Calculated properties

At the r2SCAN+rVV10 level, the band of the P-H stretch of PH2 bonded to Si (2 modes per cell) at the reacting site after the step PH3(g) → PH2* + H* (at the two atoms of one dimer (bare Si and bare Ge)) on bare Si(001)-2×1 (A_cell = 2.4 nm²) (remark: the product may have lower forms) shows an average length of the stretching bonds of 1.425 Å and a bond-projected interatomic force constant in Cartesian coordinates of 19.3 eV/Å².

According to rev-vdW-DF2, the band of the antisymmetric Si-O stretch of O bonded to two Si (one mode per cell) at the reacting site before the step O-SiHCl2* + H2O → O-SiHCl(OH)* + HCl (earlier: SiHCl3 binds at O-H and loses Cl as HCl) on amorphous SiO₂ surface carrying 4.1 × 10¹⁴ OH/cm² (A_cell = 1.5 nm²) (remark: one small patch, and a learned potential made the glass) has an average length of the stretching bonds of 1.626 Å.

At the rev-vdW-DF2 level, the band of the N-H stretch of hydrogen-bonded NH2 bonded to Hf and Si (one mode per cell) at the reacting site after the step N-H* + Hf(OMe)4 → N-Hf(OMe)3* + MeOH on β-Si₃N₄(0001) functionalized with NH₂ at 6.0/nm² and NH at 6.0/nm² (A_cell = 1.5 nm²) (remark: the product may have lower forms) shows an average length of the stretching bonds of 1.035 Å.

At the DFT-PBEsol level, the band of the antisymmetric Si-C stretch of CH3 bonded to Si (mixed with the rock of CH3 bonded to Si; one mode per cell) at the reacting site after the step SiMe3(NMe2) → SiMe3* + NMe2* on pristine α-Al₂O₃(0001) (A_cell = 1.4 nm²) (remark: the product may have lower forms) shows an average length of the stretching bonds of 1.865 Å.